First-principles data

When a sheet of NbWSe4 in C2/m (1 layer) is calculated with DFT-LDA, the density of states N(E) averaged over approximately EF ± 0.2 eV is 0.592 states/eV per atom.
We ran DFT (PBE) on the (100) surface of TaV in Cmmm (4.8 Å film) and found that its density of states N(E) averaged over approximately EF ± 0.2 eV is 0.927 states/eV per atom.
When monoclinic tungsten molybdenum silicide (WMoSi4) in No. 12 is calculated with RPBE, the density of states N(E) averaged over approximately EF ± 0.2 eV is 0.089 states/eV per atom.
When the (001) surface of B20 NiSi in P213 (9.0 Å film) is calculated with DFT (PBEsol), the density of states N(E) averaged over approximately EF ± 0.2 eV is 0.360 states/eV per atom.
We ran r2SCAN meta-GGA on a (100)-oriented surface of orthorhombic cobalt palladium nickel silicide (CoPdNiSi6) in No. 44 (5.7 Å thick) (remark: doubtful) and found that its density of states N(E) averaged over approximately EF ± 0.2 eV is 0.494 states/eV per atom.
We ran DFT (PBEsol) on a (100)-oriented surface of orthorhombic titanium molybdenum silicide (TiMoSi2) in No. 31 (5.9 Å thick) and found that its density of states N(E) averaged over approximately EF ± 0.2 eV is 0.772 states/eV per atom.
When a (010)-oriented surface of orthorhombic titanium niobium nitride (TiNb2N3) in No. 63 (15.3 Å thick) is calculated with r²SCAN+SOC, the density of states N(E) averaged over approximately EF ± 0.2 eV is 0.405 states/eV per atom.
We ran DFT (PBEsol) on the (010) surface of CuAl3 in C2/m (8.4 Å film) (remark: doubtful) and found that its density of states N(E) averaged over approximately EF ± 0.2 eV is 0.349 states/eV per atom.
We ran DFT (PBEsol) on the (110) beta-Co surface (4.9 Å thick) and found that its density of states N(E) averaged over approximately EF ± 0.2 eV is 1.176 states/eV per atom, its electron spin polarization in an energy window around EF is -70.81 % and its maximum spin magnetic moment on a single atom is 1.887 μ_B.
When tetragonal zirconium titanium cobalt silicide (ZrTiCoSi2) in No. 119 is calculated with DFT (PBEsol), the density of states N(E) averaged over approximately EF ± 0.2 eV is 0.960 states/eV per atom, the electron spin polarization in an energy window around EF is 31.86 % and the maximum spin magnetic moment on a single atom is 0.588 μ_B.
When a (100)-oriented surface of orthorhombic PtNiAl2 intermetallic in No. 31 (4.1 Å thick) is calculated with r2SCAN meta-GGA (remark: doubtful), the density of states N(E) averaged over approximately EF ± 0.2 eV is 0.341 states/eV per atom.
We ran DFT-LDA on a (001)-oriented surface of orthorhombic TiAl4 intermetallic in No. 71 (14.0 Å thick) and found that its density of states N(E) averaged over approximately EF ± 0.2 eV is 0.839 states/eV per atom.